- In3Ga9Al12Ge2As22 in Cm, far pair: r2SCAN lattice constant a 7.019 Å, lattice constant b 12.16 Å, lattice constant c 26.60 Å, shortest distance between the two Ge atoms 6.918 Å
- hexagonal Al3B10Mg2 in P6/mmm, point defect P_B (site 2 of 3), 2.5% P-doped: r2SCAN lattice constant a 3.036 Å, lattice constant c 16.82 Å, mean distance from the doped site to its 3 nearest neighbours 1.865 Å, change in volume per atom 1.838 %
- Ta7Se12 in C2/m, Br substituting for Se (site 2 of 4), 1 in 24: r²SCAN+D3(BJ) lattice constant a 5.945 Å, lattice constant b 10.29 Å, lattice constant c 13.16 Å, mean distance from the doped site to its 4 nearest neighbours 2.695 Å, change in volume per atom 0.153 %
- tetragonal Co2Ga2IrMn2Ni in P-4m2, point defect Pt_Ni, 1 in every 4 substituted: PBEsol lattice constant a 4.115 Å, lattice constant c 5.768 Å, mean distance from the doped site to its 8 nearest neighbours 2.553 Å, change in volume per atom 1.530 %